DFT results

At the DFT-PBE level, CsTlPo4 (space group P4/mmm) shows a cell volume per atom of 45.3 Å3/atom.
At the DFT-r2SCAN level, Th4ReAu (space group I422) shows an enthalpy of formation of -0.18 eV atom⁻¹.
At the DFT-r2SCAN level, LiZnSi (space group P-6m2) shows a ρ_calc of 3.62 g/cm3, a cohesion energy of 2.73 eV atom⁻¹ and a density of states at the Fermi level of 0.194 per eV per atom.
According to r²SCAN+D4, BiThO2(IO4) (space group Pc) has an enthalpy of formation of -1.90 eV atom⁻¹.